Simulation summary

triclinic Nb2V4O9 (P-1); r2SCAN+DMFT at 600 K with no U on the anions; photon energy at which an insulator's DMFT absorption coefficient reaches 5 μm⁻¹ 1.2 eV; solar absorptance αs of a 200 nm thick film (DMFT) 76 %; absorption coefficient at a wavelength of 633 nm from dynamical mean-field theory 12.7 per μm; reflectivity at 633 nm (DMFT) 23 %
cubic Mg3TeO6 (Ia-3); r2SCAN; net magnetic moment μ 0.00 μ_B/atom
hexagonal MgTaN2 (P63/mmc); r2SCAN; net transport spin polarization along the majority-spin direction 4 %; ħω_p (minimum over directions) 2.27 eV; plasma frequency maximized over polarization directions 2.83 eV; ρ × λ 27.5 10⁻¹⁶ Ω m²; product of bulk resistivity and mean free path along the most favourable axis 26.9 10⁻¹⁶ Ω m²; (ρλ)_max (worst axis) 27.8 10⁻¹⁶ Ω m²
trigonal NaF3 (P-3c1); r2SCAN; net magnetic moment μ 0.00 μ_B/atom
orthorhombic VO (Pmmn), temperature: 300; HSE06 (remark: without scattering by spins); largest principal value of the lattice thermal conductivity tensor at 300 K (HSE06, phonon BTE) 64.70 W/(m K); mean phonon thermal conductivity κph at 300 K for isotopically pure material (Boltzmann transport, HSE06) 54.82 W/(m K); phonon thermal conductivity along a at 300 K from the BTE with HSE06 force constants 64.70 W/(m K); κph,b (300 K, HSE06 BTE) 53.35 W/(m K); κL,c (300 K, BTE, HSE06) 46.31 W/(m K)
cubic TiCrRe2 (Fm-3m); r2SCAN; hyperbolic window width ΔE 0.00 eV; chroma 4; CIELAB L* 83; red–green coordinate a* -2; color coordinate b* 4; plasma energy (minimum over polarisation directions) 3.53 eV
orthorhombic LaGaN2 (Cmcm); r2SCAN; mean atomic volume 14.0 Å³/atom
monoclinic Ag2HgSiTe2Se2 (C2); r2SCAN, of the electrons alone, at long wavelengths; refractive index anisotropy (Δn) 0.085; refractive index n 3.145